When the reaction PH2C(CH3)3(g) → PHC(CH3)3* + H* (dissociative adsorption) at the two atoms of one dimer (bare Si and bare Si) on adsorbate-free Si(001)-(2×1) (2.36 nm² cell) is calculated with transition-state theory on HSE06-D3(BJ)//r2SCAN+rVV10 (remark: r2SCAN+rVV10 missed its lab check on barriers), the log10 of the surface reaction rate constant in s⁻¹, starting from the adsorbed state, at 400 °C is 6.9, the log10 of the surface reaction rate constant in s⁻¹, starting from the adsorbed state, at 600 °C is 8.3, the log10 of the surface reaction rate constant in s⁻¹, starting from the adsorbed state, at 800 °C is 9.2 and the log10 of the surface reaction rate constant in s⁻¹, starting from the adsorbed state, at 1000 °C is 9.9.